Computed values

Task: estimate the rev-vdW-DF2//r2SCAN+rVV10 result for the etch step (*N)2SiF2 + HF(g) + NH3(g) → (*N)SiF3 + *NH + NH3(g) (HF breaking the Si-N back bond, with NH3 as the proton's relay; once the site has reacted with 1 HF) on a-Si$_{3}$N$_{4}$ with coverages of 4.3 nm⁻² for F and 4.3 nm⁻² for NH (at the Si that starts bonded to F at 1.58, F at 1.58, N at 1.72 and N at 1.74 Å, whose 1.72 Å bond breaks, 1.16 nm² cell) (remark: r2SCAN+rVV10 missed its lab check on barriers; a higher saddle may lie on the way; its edge-sharing tetrahedra may be unusually reactive; one patch of a glass that a learned potential made; one site of one small amorphous model; the surface is metastable, as it has a lower form).
Answer: ΔE$_{TS}$ vs. isolated reactants -0.45 eV and E$_{a}$,rev (from adsorbed products) 0.87 eV

Task: estimate the r2SCAN+rVV10 result for the reaction [C4H9O3P]H* + Mo(NtBu)2(NMe2)2 → [C4H9O3P]Mo(NtBu)2(NMe2)* + HNMe2 (Mo(NtBu)2(NMe2)2 = bis(tert-butylimido)bis(dimethylamido)molybdenum) at a full inhibitor layer of butylphosphonic acid (bound by BuPO3H2 + OH* → PC4H10O3* + H2O; 3.4 per nm²), less one molecule per cell, on amorphous SiO$_{2}$ with 4.1 OH/nm² (1.45 nm² cell) (remark: not checked against measurements; a lower path may exist; one patch of a glass that a learned potential made; the slab has a lower form; the top may be a constrained point on the way into the layer).
Answer: saddle-point energy relative to the isolated reactants -0.62 eV

Task: estimate the r2SCAN+rVV10 result for the reaction [C6H17N2Si]* + HfCp2Cl2 → Cl* + [C6H17N2Si]Hf(C5H5)2Cl* (HfCp2Cl2 = dichlorobis(cyclopentadienyl)hafnium) at a full inhibitor layer of bis(dimethylamino)dimethylsilane (bound by SiMe2(NMe2)2 → SiC6H17N2* + ½ H2; 1.9 per nm²) on clean Ru(0001) (1.57 nm² cell) (remark: not checked against measurements; from a constrained structure, not a true saddle; the true top may be higher).
Answer: saddle-point energy relative to the isolated reactants 1.41 eV and activation barrier relative to the adsorbed state 2.06 eV

Q: What does ωB97M-V//r2SCAN+rVV10 give for the reaction O-H* + MoO2Cl2 → O-MoO2Cl* + HCl at a full inhibitor layer of iodoethane (bound by EtI + H* → C2H5* + HI; 4.5 per nm²), less one molecule per cell, on amorphous Al$_{2}$O$_{3}$ with 7.2 OH/nm² (1.11 nm² cell) (remark: not checked against measurements; one patch of a glass that a learned potential made; the slab has a lower form)?
A: The saddle-point energy relative to the isolated reactants is -0.40 eV, the activation barrier relative to the adsorbed state is 0.83 eV, the final-state energy with products adsorbed, relative to reactants at infinite separation is -0.90 eV and the ΔE$_{r}$ for non-interacting reactants going to non-interacting products is -0.57 eV.

Task: estimate the rev-vdW-DF2//r2SCAN+rVV10 result for the reaction Hf(NMe2)4 → C8H23HfN4* + H* (by C-H scission; Hf(NMe2)4 = tetrakis(dimethylamido)hafnium) at a full inhibitor layer of thiophene (bound by thiophene → C4H4S*; 2.7 per nm²), less one molecule per cell, on clean W(110) (1.48 nm² cell) (remark: not checked against measurements).
Answer: saddle-point energy relative to the isolated reactants -0.29 eV, activation barrier relative to the adsorbed state 0.65 eV, TS energy on the inhibited surface relative to that on the uninhibited surface, each at its best site 2.75 eV and final-state energy with products adsorbed, relative to reactants at infinite separation -1.28 eV

Task: estimate the HSE06-D3(BJ)//r2SCAN+rVV10 result for the reaction Ru(tmm)(CO)3 → Ru(tmm)(CO)2* + CO (Ru(tmm)(CO)3 = tricarbonyl(trimethylenemethane)ruthenium) at a full inhibitor layer of acetylacetone (enol) (bound by Hacac + OH* → C5H7O2* + H2O; 3.3 per nm²), less one molecule per cell, on amorphous HfO$_{2}$ with 6.7 OH/nm² (1.19 nm² cell) (remark: not checked against measurements; from a constrained structure, not a true saddle; one patch of a glass that a learned potential made).
Answer: saddle-point energy relative to the isolated reactants 1.85 eV, activation barrier relative to the adsorbed state 2.41 eV and TS energy on the inhibited surface relative to that on the uninhibited surface, each at its best site 1.13 eV

Task: estimate the rev-vdW-DF2//r2SCAN+rVV10 result for the reaction Ru(EtCp)2 → C14H17Ru* + H* (by C-H scission; Ru(EtCp)2 = bis(ethylcyclopentadienyl)ruthenium) at a full inhibitor layer of ethanol (bound by EtOH → C2H5O* + ½ H2; 5.9 per nm²) on bare Mo(110) (1.54 nm² cell) (remark: not checked against measurements; an unconfirmed saddle).
Answer: saddle-point energy relative to the isolated reactants 0.87 eV, activation barrier relative to the adsorbed state 1.46 eV and TS energy on the inhibited surface relative to that on the uninhibited surface, each at its best site 3.57 eV

Q: What does PBE0-D3(BJ) on r2SCAN+rVV10 geometries give for the reaction Si-OH + H2 → Si-H + H2O of one molecule with one Si-OH bond in Si$_{36}$O$_{75}$H$_{6}$ model of amorphous SiO$_{2}$ with a 1:6 OH-to-Si ratio (lowest found in a search over such bonds) (remark: barely checked against measurements; the glass is a bond-switching model; probably about 0.2 eV too low, to judge by coupled cluster on molecules)?
A: The saddle-point energy (isolated molecule + pristine glass taken as zero) is 2.14 eV.